Calculated properties

1. Ge11Si (P3m1, #156), thallium incorporated on the silicon sublattice (Tl_Si), 1 in 4: DFT-PBE (remark: doubtful) substitutional energy 1.21 eV
2. γ-N4Si3 (Fd-3m, #227), neutral nitrogen self-interstitial (N_i), 28-atom cell: r²SCAN+D3(BJ) (remark: doubtful: the moment doesn't fit the electron count, so bands are partly filled on this k-mesh) total spin magnetic moment of the cell 0.500 Bohr magnetons, largest single-site spin moment (m_max) 0.171 Bohr magnetons
3. ScPb2TaO6 (Amm2), In substituting for Pb, 1 in 8: DFT-PBE (remark: doubtful: it includes the strain energy of another functional's geometry) substitutional energy 1.15 eV
4. CoFe2Pt(010) surface (Immm, #71), 6.4 Å film: DFT-r2SCAN net magnetization 2.11 Bohr magnetons per atom
5. O6Si2Ti (C2, #5), neutral vacant silicon site (Va_Si), 36-atom cell: PBE+U total spin magnetic moment of the cell 4 Bohr magnetons, largest single-site spin moment (m_max) 0.904 Bohr magnetons
6. Bi2GeSe2Te2 (R3m, #160): rev-vdW-DF2 electron effective mass 0.14 mₑ
7. LuNbO4 (P21, #4): MACE-MPA-0 (machine-learned potential) arithmetic mean of the Voigt and Reuss shear moduli 79.89 GPa, aggregate Young's modulus Y (VRH) 208.7 GPa, Poisson's ratio νH in the Hill approximation 0.306, isotropic aggregate VP 6.112 km/s, speed of sound (shear waves, polycrystal) 3.232 km/s, θD from elastic constants 469.7 K
8. LiNaNbPS6 (R3, #146): DFT-PBE heat of formation -0.65 eV/atom
9. beta-Sn3N4 (P63/m): MACE-MPA-0 (machine-learned potential) arithmetic mean of the Voigt and Reuss shear moduli 36.56 GPa, aggregate Young's modulus Y (VRH) 100.2 GPa, C11 178.1 GPa, C12 103.4 GPa, C13 93.08 GPa, C33 223.7 GPa; vs observed: Sn3N4 (γ, spinel, Fd-3m): shear modulus = 64 GPa (nanoindentation)
10. Bi2O2S(100) surface (I4/mmm, #139), 3.8 Å film: SCAN E_vac − E_CBM 3.38 eV
11. GeSb2Se2Te2 (R3m, #160), neutral vacant tellurium site (Va_Te) (3-fold site), 28-atom cell: rev-vdW-DF2 mean outward relaxation of the nearest neighbours around the defect 0.203 angstrom, maximum atomic displacement in the host lattice 0.297 angstrom
12. CoCu3(111) surface (Pm-3m, #221), 4.1 Å film: revPBE near-Fermi-level density of states (DOS, window half-width ≈ 0.2 eV) 1.030 states/eV per atom, spin polarization near EF -73.29 %, largest single-site spin moment (m_max) 1.576 Bohr magnetons